Simulation summary

PBE predicts that Hf5Lu2O13 (space group P1, #1) has a calculated smallest direct gap of 4.35 eV. rev-vdW-DF2 predicts that Be4BaAs2Se2 (space group Amm2, #38) has a heat of formation of -0.71 eV per atom. HSE06 predicts that CaCsBr3 (space group Cmcm, #63) has a calculated energy band gap of 5.68 eV. r2SCAN predicts that Nb3NiS6 (space group P6322, #182) has a heat of formation of -1.19 eV per atom. PBE predicts that ReLi5O6 (space group C2/m, #12) has a total magnetic moment per atom of 0.00 μB/atom. r2SCAN gives Fr5Zr2Br2F11 (space group C2/m) a calculated density of 4.86 g/cm³ and a ΔE vs. competing phases of 36 meV/atom. r2SCAN gives cubic double perovskite CuBiCs2Br6 a total magnetic moment per atom of 0.00 μB/atom. DD-r2SCANH with spin-orbit coupling gives GaSeBr (space group P3m1) a smallest vertical gap relative to the band gap E_g, both from DD-r2SCANH of 0.00 eV. r2SCAN+rVV10 gives NbCaO2N (space group I212121, #24) a calculated density of 4.85 g/cm³, a ΔE vs. competing phases of 28 meV/atom and a crystal binding energy relative to isolated atoms of 6.47 eV per atom. r2SCAN, from the Fermi surface predicts that MoHfTe2S2 (space group P3m1, #156) has a mean plasma energy ħω_p of 0.36 eV. r2SCAN gives MnZnCsF6 (space group Imma, #74) a total magnetic moment per atom of 0.00 μB/atom. r2SCAN linear response, Monte Carlo predicts that WLaO3 (space group R-3c, #167) has a Néel temperature from linear-response theory of 814 K. r2SCAN predicts that Cr2Pb6O9 (space group R32, #155) has a calculated density of 8.67 g/cm³, a ΔE vs. competing phases of 359 meV/atom and a crystal binding energy relative to isolated atoms of 4.15 eV per atom. r2SCAN+rVV10 gives BiGdO2Br2 (space group P4mm, #99) a site magnetic moment (max.) of 6.86 μ_B, a net magnetization of 0.00 T and an energetic preference for ferromagnetism over the lowest-lying alternative ordering of -1 meV per magnetic atom. HSE06 gives ordered CdTe0.5Se0.5 (space group R3m, #160) a calculated energy band gap of 1.03 eV. r2SCAN+rVV10 gives BiInCsSb (space group Cmme, #67) a total magnetic moment per atom of 0.00 μB/atom.